First-principles data

crystal  space group  system  functional  remark  result
WMoO4  Cmmm  -2.25% uniaxial strain along [001]  DFT (r2SCAN)  -  d$_{max}$ from O to its first coordination shell 2.041 Å; average lateral strain 0.462 %
ScY$_2$P  R$\bar{3}$m  -  hybrid DFT (HSE06)  doubtful: it includes the strain energy of another functional's geometry  formation energy per atom -0.74 eV/atom